gadolinium gallium oxide GdGaO₃ (No. 62), (001) surface by DFT-r2SCAN => E_surf 1.49 J/m^2
Cl2 I2 Sn1 (No. 15), (111) surface by r2SCAN+rVV10 => E_surf 0.10 J/m^2
calcium magnesium sulfide CaMgS₂ (No. 166), (101̄4) surface by DFT-r2SCAN => E_surf 0.48 J/m^2
Li5PS (P4/mmm), (101) surface by DFT-r2SCAN (remark: may be polar) => E_surf 0.67 J/m^2
molybdenum nitride Mo₄N₃ (No. 44), (110) surface by DFT-r2SCAN => E_surf 2.53 J/m^2
Br2 F1 O1 P1 (No. 62), (201) surface by r2SCAN+rVV10 => E_surf 0.10 J/m^2
ferroelectric LiNbO₃ (No. 161), (011̄2) surface by DFT-r2SCAN => E_surf 0.89 J/m^2
strontium cadmium arsenide Sr₂CdAs₂ (No. 36), (021) surface by r2SCAN+rVV10 (remark: may be polar) => E_surf 0.90 J/m^2